Calculated properties

compound  system  method  remark  result
the gas-phase dissociative ionization e⁻ + SO(OH)2 → S(OH)2 + O⁺ + 2 e⁻  parent molecule: sulfurous acid  PBE0-D3(BJ)//ωB97X-D3(BJ)  not checked against measurements  thermochemical threshold at 0 K 18.75 eV
bare W(100) slab  one impact of a neutral 8 eV He atom, incidence ⊥ surface, top-layer W 1.45 Å off the incident axis, another W 1.35 Å off it at depth 1.5 Å, slab T = 0 K, depth from the top host atom (+ below, − above)  r2SCAN molecular dynamics  one trajectory, not a mean  potential energy change at 152.8 fs 1.62 eV
the gas-phase dissociation SeBr4⁺ (rearranged) → SeBr3 + Br⁺  -  ωB97M-V//ωB97X-D3(BJ)  not checked against measurements  fragmentation energy at 0 K 4.38 eV
beta-gallia  complex formed by carbon replacing oxygen and an interstitial lithium atom, lowest-energy configuration for each charge state  DD-r2SCAN  its two charges lie on unlike sites or axes; not checked against measurements  E(-/+) - E_VBM 4.06 eV; pressure coefficient of ε(+1/-1) − EV 12 meV/GPa; pressure coefficient of the energy separation from the (+1/-1) level up to the CBM 33 meV/GPa
wurtzite GaN alloyed with Y at 33.3% of the cation sites  (0001) film, εxx = εyy = -3%, single SQS cell (Ga32Y16N48), single ferroelectric domain  DFT-r2SCAN  not checked against measurements  piezoelectric coefficient e33 0.94 C/m²; piezoelectric coefficient e31 -0.80 C/m²; piezoelectric coefficient e15 -0.68 C/m²; effective e31 of a clamped film -1.24 C/m²
Ga-Zn-O in the amorphous phase (Ga:Zn at. ratio 5:1)  O atom (neighbours Ga at 1.81 Å (which has 3 O), Ga at 1.86 Å (4 O), Zn at 2.03 Å (3 O); 2.88 Å from the defect) at an O vacancy (charge +1; the missing O was bonded to 3 Ga; nearest metals Ga at 1.6 Å, Ga at 1.7 Å, Ga at 2.6 Å, Ga at 3.3 Å and Ga at 3.4 Å)  HSE06 on r2SCAN geometries  not checked against measurements; a learned potential made the glass; the structure isn't a minimum in HSE06; this form is never the stable one in HSE06  isotropic component of the ¹⁷O hyperfine tensor -33.3 MHz; ¹⁷O HFC tensor principal value of least magnitude -12.2 MHz; principal ¹⁷O HFCC (middle in magnitude) -13.1 MHz; ¹⁷O HFC tensor principal value of greatest magnitude -74.7 MHz
isolated system of one neutral xenon atom and one neutral lanthanum atom  lowest electronic state found, relative to the separated-atom limit  scalar-relativistic Hartree-Fock  not checked against measurements  interaction energy ΔE_int at 0.8 Å 826.6 eV; interaction energy ΔE_int at 0.9 Å 538.5 eV; interaction energy ΔE_int at 1 Å 361.8 eV; interaction energy ΔE_int at 1.1 Å 252.6 eV; interaction energy ΔE_int at 1.2 Å 181.6 eV; interaction energy ΔE_int at 1.3 Å 132.9 eV
gaseous VH2  name: vanadium dihydride  PBE0-D3(BJ)//ωB97X-D3(BJ)  not checked against measurements  VIE 8.26 eV; adiabatic ionisation energy to the rearranged cation 6.75 eV; electron affinity at the fixed neutral geometry 0.74 eV; adiabatic electron affinity (EA_a) 0.78 eV; first VDE of the corresponding monoanion 1.20 eV
the aqueous conversion of [Ag(NO3)(H2O)3] (distorted tetrahedral, singlet, ligand bound by 1 O) to [Ag(NO3)(H2O)2] (seesaw, singlet, ligand bound by 2 O)  balanced by liquid water; ligand, in any protonation state: nitrate  ωB97M-V/SMD//B3LYP-D4 with no outer waters  not checked against measurements  standard Gibbs energy change (ΔG°, 25 °C) -9.4 kJ mol⁻¹
reaction Ir(EtCp)(CO)2* → Ir(CO)2* + (EtCp)* on Ir(111)  -  rev-vdW-DF2  this method missed its lab check  activation energy from the adsorbed reactant 0.39 eV; apparent activation barrier, referenced to the gas-phase reactant -3.24 eV
Zr-substituted beta-Ga2O3 (C2/m, Ga-site fraction 2.5%, dopant concentration 9.5×10²⁰ cm⁻³)  periodic supercell, dopant charge state q = 0, site next to 6 O, undoped r2SCAN cell parameters, SOC not included  LAK on r2SCAN geometries  not checked against measurements  Fermi level position with respect to the conduction band edge (EF − Ec) 0.992 eV
single Cl-for-Mo substitution 1.2 Å deep in the Si-terminated (10-11) slab of hexagonal MoSi2  Cl displaced from the lattice site after relaxation  BEEF-vdW on rescaled rev-vdW-DF2 geometries  the same calculation in rev-vdW-DF2 missed its lab check on pure metals; metastable, as the impurity lies lower away from the site; reference state: a host atom moved far off its site  E_seg (vs. equivalent site 4.6 Å deep, negative when this site is preferred) -4.32 eV
amorphous InGaZnO4 cooled from the melt at 3 K/ps  O atom (bonded to 1 In and 3 Ga; 2.74 Å from the defect) at an O vacancy holding two H (charge +2; as one H on metal and a hydroxyl; the missing O was bonded to 3 In and 1 Zn; nearest metals In at 2.1 Å, In at 2.1 Å, In at 2.6 Å, Zn at 2.7 Å and Ga at 3.2 Å)  LAK on r2SCAN geometries  such values missed their lab check; a learned potential made the glass  ¹⁷O NMR quadrupolar coupling parameter C_Q 1.82 MHz
the gas-phase reaction Hf(OiPr)4 → HfH(OiPr)3 + Me2CO  -  ωB97M(2)//PBE0-D3(BJ)  not checked against measurements  ΔH_rxn at 298 K 210.2 kJ mol⁻¹
the gas-phase dissociative electron attachment e⁻ + TaOBr → TaBr + O⁻  -  PBE0-D3(BJ)//ωB97X-D3(BJ)  not checked against measurements; a ground state's spin is unsure  thermochemical threshold at 0 K 6.66 eV
wurtzite-type AlN with calcium substituted on 8.33% and hafnium on 8.33% of the cation sites  (0001) film, εxx = εyy = +3%, single SQS cell (Al40Ca4Hf4N48), single ferroelectric domain  DFT (LDA)  not checked against measurements  piezoelectric coefficient e33 2.83 C/m²; piezoelectric coefficient e31 -0.60 C/m²; piezoelectric coefficient e15 -0.17 C/m²; effective e31 of a clamped film -2.30 C/m²